Simulation summary

HfZrTa₂Si₂ (I4mm), (100) face, 3.8 Å film / r2SCAN+SOC (remark: doubtful: it includes the strain energy of another functional's geometry) / surface formation energy 2.54 J/m^2
Sn₂GeSeTe₂ (P3m1), Sn_Te⁰ center (site 3 of 4), 48-atom cell, from the pure elements / LDA (remark: doubtful: it includes the strain energy of another functional's geometry) / E_form 1.53 eV